According to r2SCAN+U, lithium iron(III) oxide [Pnnm] has a highest magnetic moment on any atom of 3.94 μ_B, a saturation magnetic polarisation J_s of 0.00 T and a lowest energy among non-FM spin configurations, referenced to FM of -199.7 meV per magnetic atom. Measurements on LiFeO2 (tetragonal, I41/amd) find an ordered moment of 4.5 μB (for Fe, 77 K).